Calculated properties

B3LYP run on SnSiO4 [C2221], -1% equibiaxial strain in (001) finished: computed Eg^dir = 5.059 eV
LDA run on NaGeI3 [R3m] finished: computed Eg^dir = 1.053 eV